| Compound | Space group | Case | Method | Remark | Result |
|---|---|---|---|---|---|
| GeSc2SeTe3 | Imm2 | +3% uniaxial strain along [001], other dimensions held | PET-OMAD-S (machine-learned potential) | - | ΔE vs. the undeformed cell 5.704 meV atom⁻¹; uniaxial stress (tension positive) 1.984 GPa |
| orthorhombic Mo1 Si6 W2 | C222 | +2.4% biaxial strain in the (100) plane | revPBE | - | ΔE vs. the undeformed cell 22.42 meV atom⁻¹; mean in-plane stress σ$_{∥}$ (positive = tensile) 10.43 GPa |
| rhombohedral Pt1 Ru1 | R-3m | +1% biaxial strain in the (0001) plane, other dimensions held | PET-MAD-S 1.6 (machine-learned potential) | - | ΔE vs. the undeformed cell 5.792 meV atom⁻¹; mean in-plane stress σ$_{∥}$ (positive = tensile) 6.324 GPa |
| In2AlP2As | P3m1 | -3% biaxial strain in the (0001) plane | SevenNet-0 (machine-learned potential) | - | ΔE vs. the undeformed cell 16.81 meV atom⁻¹; mean in-plane stress σ$_{∥}$ (positive = tensile) -3.639 GPa |
| B20 RhSn | - | -1% uniaxial strain along [110] | PET-MAD-S 1.6 (machine-learned potential) | - | ΔE vs. the undeformed cell 0.768 meV atom⁻¹; uniaxial stress (tension positive) -1.483 GPa |
| trigonal Hg2 Se1 Te1 | P3m1 | +3% uniaxial strain along [11-20] | SevenNet-0 (machine-learned potential) | - | ΔE vs. the undeformed cell 1.555 meV atom⁻¹; uniaxial stress (tension positive) 0.499 GPa |
| tetragonal Al1 As3 Ga2 | I-4m2 | +1% biaxial strain in the (001) plane | GFN1-xTB (tight binding) | - | ΔE vs. the undeformed cell 1.137 meV atom⁻¹; mean in-plane stress σ$_{∥}$ (positive = tensile) 0.757 GPa |
| rhombohedral S2 Sb2 Sn1 Te2 | R3m | +1.2% biaxial strain in the (0001) plane | rev-vdW-DF2 | - | ΔE vs. the undeformed cell 1.847 meV atom⁻¹; mean in-plane stress σ$_{∥}$ (positive = tensile) 0.886 GPa |
| monoclinic B1 N2 Na3 | P2$_{1}$/c | -1.6% biaxial strain in the (100) plane | PET-OMat-S (machine-learned potential) | - | ΔE vs. the undeformed cell 1.920 meV atom⁻¹; mean in-plane stress σ$_{∥}$ (positive = tensile) -1.377 GPa |
| tetragonal Ga2 Ge1 Mg1 N4 | I-4 | -0.75% biaxial strain in the (001) plane | PBEsol | - | ΔE vs. the undeformed cell 0.942 meV atom⁻¹; mean in-plane stress σ$_{∥}$ (positive = tensile) -1.796 GPa |
| orthorhombic Ag1 Co1 Nb1 Rh1 | Pmmm | +3% biaxial strain in the (001) plane, other dimensions held | PET-MAD-S 1.6 (machine-learned potential) | - | ΔE vs. the undeformed cell 34.40 meV atom⁻¹; mean in-plane stress σ$_{∥}$ (positive = tensile) 12.01 GPa |
| tetragonal C2 Ta1 W1 | P4/mmm | +2.4% biaxial strain in the (100) plane | PBE | doubtful | ΔE vs. the undeformed cell 22.51 meV atom⁻¹ |
| monoclinic Cd1 Mg2 O4 Zn1 | Pm | +1.12% shear strain between [010] and [001] | MACE-MPA-0 (machine-learned potential) | - | ΔE vs. the undeformed cell 0.158 meV atom⁻¹; shear stress τ 0.338 GPa |
| rhombohedral LaAlO3 | R-3c | +0.8% uniaxial strain along [1-100] | MACE-MPA-0 (machine-learned potential) | - | ΔE vs. the undeformed cell 0.598 meV atom⁻¹; uniaxial stress (tension positive) 2.175 GPa |
| rhombohedral N8 Si3 Zr3 | R3 | +0.5% uniaxial strain along [0001] | MACE-MPA-0+D3(BJ) (machine-learned potential) | - | ΔE vs. the undeformed cell 0.211 meV atom⁻¹; uniaxial stress (tension positive) 1.147 GPa |
| orthorhombic Au1 Cu1 Sn8 | C222 | +0.5% uniaxial strain along [010] | PBE | doubtful: the k-mesh, or the interpolation on it, may be too coarse | ΔE vs. the undeformed cell 0.104 meV atom⁻¹; uniaxial stress (tension positive) 0.222 GPa |